Q: What does rev-vdW-DF2 give for WMoSeTe3 (P3m1) (at 3 GPa)?
A: The lowest optical phonon at the zone centre (negative if imaginary) is 33.40 cm⁻¹.

Q: What does GGA-PBEsol give for NbWAl6 (P4/mmm) (at 12 GPa)?
A: The lowest optical phonon at the zone centre (negative if imaginary) is 136.8 cm⁻¹.